Task: estimate the hybrid DFT (HSE06) result for V_O near the a-La2O3/a-SiO2 interface (4.9 Å into the amorphous La2O3 from interface 1, at a site bonded to 4 La) (remark: one site in one model; this method missed its lab check).
Answer: A_iso(139La) of the atom with the highest spin population, q = +1 274.2 MHz